Calculated properties

the study of doping limits (r2SCAN+rVV10, against HSE06's band edges) gives Ga1 Na1 Te2 (space group I4/mcm, No. 140) an n-type Fermi-level pinning position below the conduction band edge of -0.18 eV and a p-type doping limit relative to the valence band maximum of -0.24 eV.

r2SCAN meta-GGA gives a (001)-oriented B4 Mo1 Ta2 Ti3 surface (space group Amm2, No. 38) a ΔE_ads of undissociated H2O at the r²SCAN level of -1.48 eV.